FeSb2 (Pnnm), (010) surface, 6.4 Å film by PBEsol -> surface energy σ 1.22 J/m²
monoclinic In2Al3P2As3 (C2, #5), (100) slab, 18.2 Å film by r2SCAN -> surface energy σ 1.12 J/m²